Calculated properties

HSE06-D3(BJ)//r2SCAN+rVV10 gives the reaction Ru(dmbd)(CO)3 → Ru(dmbd)(CO)2* + CO (Ru(dmbd)(CO)3 = tricarbonyl(2,3-dimethylbutadiene)ruthenium) at a full inhibitor layer of trimethoxy(propyl)silane (bound by Si(nPr)(OMe)3 + H* → SiC5H13O2* + CH4O; 2.8 per nm²), less one molecule per cell, on amorphous SiO2 with 4.1 OH per nm² (1.45 nm² cell) (remark: not checked against measurements; from a constrained structure, not a true saddle; one patch of a glass that a learned potential made; the products lie above the transition state; the slab has a lower form) a transition-state energy (relative to the separated reactants) of 1.34 eV.
optB88-vdW//r2SCAN+rVV10 gives the reaction WF6 → WF5* + F* at a full inhibitor layer of acetic acid (bound by AcOH + NH2* → C2H3O2* + NH3; 4.3 per nm²) on NH2/NH-terminated amorphous Si3N4 (4.3 NH2/nm², 4.3 NH/nm²) (1.16 nm² cell) (remark: not checked against measurements; its edge-sharing tetrahedra may be unusually reactive; one patch of a glass that a learned potential made; the slab has a lower form) a transition-state energy (relative to the separated reactants) of -0.23 eV, an activation barrier (from the adsorbed state) of 0.34 eV, a shift of the transition-state energy by the inhibitor (inhibited less uninhibited surface, each at its best site) of 0.24 eV and a reaction energy (from the separated reactants to the adsorbed products) of -0.89 eV.
PBE0-D3(BJ) on r2SCAN+rVV10 geometries predicts that the reaction Si-O + NH3 → Si-NH2 + H-O of one molecule with one Si-O bond in OSG (SiCOH) with one methyl group per three Si atoms (modeled as Si30C10O55H30) (at one 1.63 Å bond picked for a low transition state, with the attacked Si bonded to 4 O, and the leaving O to 2 Si at an angle of 126° to the bond) (remark: barely checked against measurements; the glass is a bond-switching model; probably about 0.2 eV too low, to judge by coupled cluster on molecules) has a transition-state energy (relative to the free gas and the empty glass) of 0.56 eV and an activation barrier (from the molecule's lowest state beside the bond) of 0.98 eV.
optB88-vdW//r2SCAN+rVV10 gives the reaction Hf(NMe2)4 → C8H23HfN4* + H* (by C-H scission; Hf(NMe2)4 = tetrakis(dimethylamido)hafnium) at a full inhibitor layer of butylphosphonic acid (bound by BuPO3H2 → PC4H10O3* + ½ H2; 5.7 per nm²) on clean Ru(0001) surface (1.57 nm² cell) (remark: not checked against measurements; a surface atom is drawn up, over an unknown barrier; from a constrained structure, not a true saddle; its electronic state is in doubt; the reference layer relaxed to a lower form) a transition-state energy (relative to the separated reactants) of 7.64 eV, an activation barrier (from the adsorbed state) of 8.50 eV and a shift of the transition-state energy by the inhibitor (inhibited less uninhibited surface, each at its best site) of 10.37 eV.
r2SCAN on r2SCAN+rVV10 geometries predicts that the reaction Si-H + NH3 → Si-NH2 + H2 of one molecule with one Si-H bond in hydrogenated a-SiCN containing 21 atom % H (Si46N32C26H28 supercell) (lowest found in a search over such bonds) (remark: barely checked against measurements; the glass is a bond-switching model; this glass's gap and easiest reactions may be those of defects; probably about 0.2 eV too low, to judge by coupled cluster on molecules) has a transition-state energy (relative to the free gas and the empty glass) of 0.77 eV.
optB88-vdW//r2SCAN+rVV10 gives the reaction O-H* + Ru(EtCp)2 → O-Ru(EtCp)* + EtCpH (Ru(EtCp)2 = bis(ethylcyclopentadienyl)ruthenium) at a full inhibitor layer of bis(dimethylamino)dimethylsilane (bound by SiMe2(NMe2)2 + H* → SiC4H12N* + C2H7N; 2.3 per nm²), less one molecule per cell, on hydroxylated monoclinic ZrO2 (-111) surface with a bridging OH density of 4.5 nm⁻² (1.33 nm² cell) (remark: not checked against measurements) a transition-state energy (relative to the separated reactants) of 1.20 eV, an activation barrier (from the adsorbed state) of 2.60 eV, a shift of the transition-state energy by the inhibitor (inhibited less uninhibited surface, each at its best site) of 0.67 eV, a reaction energy (from the separated reactants to the adsorbed products) of 0.28 eV and a reaction energy (from the separated reactants to the separated products) of 0.58 eV.
r2SCAN+rVV10 predicts that the reaction WOCl4 → WOCl3* + Cl* at a full inhibitor layer of butanethiol (bound by BuSH → C4H9* + S* + ½ H2; 2.7 per nm²), less one molecule per cell, on bare W(110) (1.48 nm² cell) (remark: not checked against measurements; an unconfirmed saddle) has a transition-state energy (relative to the separated reactants) of -3.90 eV and an activation barrier (from the adsorbed state) of 0.06 eV.
rev-vdW-DF2//r2SCAN+rVV10 gives the reaction [C5H7O2]* + MoOCl4 → Cl* + [C5H7O2]MoOCl3* at a full inhibitor layer of acetylacetone (enol) (bound by Hacac + OH* → C5H7O2* + H2O; 3.6 per nm²) on amorphous Al2O3 with 7.2 OH per nm² (1.11 nm² cell) (remark: not checked against measurements; a higher saddle may lie on the way; an unconfirmed saddle; one patch of a glass that a learned potential made; the slab has a lower form) a transition-state energy (relative to the separated reactants) of 2.37 eV.
r2SCAN+rVV10 gives the reaction Hf(NMe2)4 → Hf(NMe2)3* + NMe2* (Hf(NMe2)4 = tetrakis(dimethylamido)hafnium) at a full inhibitor layer of butanethiol (bound by BuSH → C4H9S* + ½ H2; 6.1 per nm²), less one molecule per cell, on clean Cu(111) surface (1.48 nm² cell) (remark: not checked against measurements; a surface atom is drawn up, over an unknown barrier; from a constrained structure, not a true saddle; its electronic state is in doubt) a transition-state energy (relative to the separated reactants) of 3.75 eV and an activation barrier (from the adsorbed state) of 4.45 eV.
optB88-vdW//r2SCAN+rVV10 predicts that the reaction O-H* + HfCp(NMe2)3 → O-Hf(C5H5)(NMe2)2* + HNMe2 (HfCp(NMe2)3 = (cyclopentadienyl)tris(dimethylamido)hafnium) at a full inhibitor layer of ethanol (bound by EtOH + OH* → C2H5O* + H2O; 5.9 per nm²), less one molecule per cell, on a-HfO2 with an OH site density of 6.7 sites/nm² (1.19 nm² cell) (remark: not checked against measurements; one patch of a glass that a learned potential made) has a transition-state energy (relative to the separated reactants) of 1.08 eV, an activation barrier (from the adsorbed state) of 2.28 eV, a shift of the transition-state energy by the inhibitor (inhibited less uninhibited surface, each at its best site) of 2.82 eV, a reaction energy (from the separated reactants to the adsorbed products) of 1.10 eV and a reaction energy (from the separated reactants to the separated products) of 0.06 eV.
rev-vdW-DF2//r2SCAN+rVV10 predicts that the reaction Ru(EtCp)(dmpd) → Ru(dmpd)* + EtCp* (Ru(EtCp)(dmpd) = (2,4-dimethylpentadienyl)(ethylcyclopentadienyl)ruthenium) at a full inhibitor layer of butylphosphonic acid (bound by BuPO3H2 → PC4H10O3* + ½ H2; 5.6 per nm²), less one molecule per cell, on clean TiN(100) surface (1.78 nm² cell) (remark: not checked against measurements; a surface atom is drawn up, over an unknown barrier; its electronic state is in doubt; the top may be a constrained point on the way into the layer) has a transition-state energy (relative to the separated reactants) of 8.07 eV and a shift of the transition-state energy by the inhibitor (inhibited less uninhibited surface, each at its best site) of 7.45 eV.
rev-vdW-DF2//r2SCAN+rVV10 gives the reaction O-H* + MoO2Cl2 → O-MoO2Cl* + HCl (first ligand exchange) on hydroxylated wurtzite ZnO(0001) surface with a bridging OH density of 5.6 nm⁻² (1.08 nm² cell) (remark: r2SCAN+rVV10 missed its lab check on barriers; a higher saddle may lie on the way; the polar slab has an unscreened field) a transition-state energy (relative to the separated reactants) of -1.35 eV and a reverse barrier (from the adsorbed products) of 0.32 eV.